First-principles data

DFT-r2SCAN run on ordered Mg0.75Zn0.25O in P-43m finished: mean atomic volume = 12 A^3/atom
r²SCAN+rVV10 run on Zr2Sb2H in P-4m2 finished: theoretical bandgap = 0.0 eV
G0W0 from r²SCAN run on titanium tin oxide (TiSn2O6) in P42/mnm, start: r²SCAN finished: lowest direct QP gap from one-shot GW starting from r2SCAN = 3.97 eV, energy difference between the lowest direct and fundamental quasiparticle gaps (G₀W₀, r²SCAN starting point) = 0.00 eV
DFT-r2SCAN run on BaPd3Au2 intermetallic in P6/mmm, (21-31) surface finished: work function Φ = 4.1 eV
DFT-r2SCAN run on Sr2GeN2 in Cmce, neutral N vacancy, N-rich finished: formation enthalpy = 1.5 eV
optB86b-vdW run on rhombohedral Sb2Te3 in R-3m finished: ΔE_vac across an isolated layer = 0.00 eV
RPA, on RPBE's structures run on Na6Ag7 intermetallic in R-3m, (0001) surface (remark: relaxed again to a volume 10% larger than its try's) finished: RPA adsorption energy of OH = -1.05 eV
DFT-r2SCAN run on Ti3C2N in Immm finished: net spin moment = 0.0 μ_B/atom
DFT-r2SCAN run on MgTeO4 in Cmcm finished: density = 4.52 g/cm^3, formation energy with respect to competing phases = 172 meV per atom, cohesive energy of the solid = 4.16 eV per atom
r²SCAN+rVV10 run on pyrite-type ZnSe2 in Pa-3 finished: mean atomic volume = 21 A^3/atom
DFT-r2SCAN run on Mg5NbRh6 intermetallic in P-3m1, (11-20) surface finished: work function Φ = 4.2 eV
BEEF-vdW, on RPBE's structures run on YTiPt6 intermetallic in P4/mmm, (112) surface finished: BEEF-vdW-computed energy of adsorption for CO = -1.62 eV